Ag₂PbS₂Te in No. 44 by DFT (LDA) (remark: doubtful: it includes the strain energy of another functional's geometry) -> energy of formation -0.06 eV per atom
Nb₅MoSn₂ intermetallic in No. 115 by DFT (r2SCAN) -> energy of formation -0.21 eV per atom
rhenium chromium boride (ReCrB₂) in No. 38 by r2SCAN+rVV10 -> energy of formation -0.32 eV per atom
Ba2NCl in R-3m by DFT (LDA) -> energy of formation -1.59 eV per atom
Ge2Sn in P4/nmm by vdW-DF-cx (remark: doubtful: it includes the strain energy of another functional's geometry) -> energy of formation 0.20 eV per atom
V2ZnPd5 in I4/mmm by vdW-DF2 -> energy of formation -0.17 eV per atom
YHf₂Al₆ intermetallic in No. 191 by DFT (PBEsol) -> energy of formation -0.39 eV per atom
AuBeAs in P63mc by PET-MAD-S 1.6 (machine-learned potential) -> energy of formation -0.04 eV per atom
LiHg2TlSe4 in I-42m by TM -> energy of formation -0.36 eV per atom
Mg₃PBrI₂ in No. 6 by PBEsol+D3(BJ) (remark: doubtful: it includes the strain energy of another functional's geometry) -> energy of formation -1.08 eV per atom
zirconium molybdenum nickel germanide (ZrMoNi₂Ge₄) in No. 99 by DFT (LDA) (remark: doubtful: it includes the strain energy of another functional's geometry) -> energy of formation -0.43 eV per atom
In₃GaSbAs₃ in No. 38 by hybrid DFT (HSE06) -> energy of formation -0.33 eV per atom
thallium lithium iodide (Tl₂Li₃I₅) in No. 12 by DFT (r2SCAN) -> energy of formation -1.24 eV per atom
AuZn2Al in I-4m2 by TM -> energy of formation -0.09 eV per atom
Li₂InAlS₂Se₂ in No. 5 by revTPSS (remark: doubtful: it includes the strain energy of another functional's geometry) -> energy of formation -1.07 eV per atom
strontium lanthanum copper antimonide (SrLaCu₂Sb₂) in No. 164 by hybrid DFT (HSE06) (remark: doubtful: it includes the strain energy of another functional's geometry) -> energy of formation -0.90 eV per atom